Simulation summary

formula & symmetry & case & functional & remark & result \\
\hline
Ag-In compound Ag₂In₃ & C2/m & (110) facet, film 9.0 angstroms in thickness & PBEsol & doubtful & density of states within about 0.2 eV of the Fermi level 0.372 states/eV per atom \\
(112̄0)-oriented In₃Al₂PSb₄ surface & R3m & film 8.8 angstroms in thickness & HSE12s & - & electron affinity 3.81 eV \\
La2NiS & Cmcm & (001) surface, 4.1 Å film & r2SCAN & - & work function 2.46 eV \\
Ga₄Al₂PAs₅ & R3 & neutral Al vacancy (V_Al) (site 2 of 2), periodic cell with 48 atoms & PBEsol & doubtful: the moment doesn't fit the electron count, so bands are partly filled on this k-mesh & net spin moment of the cell 0.506 μB; largest spin moment on one atom 0.057 μB \\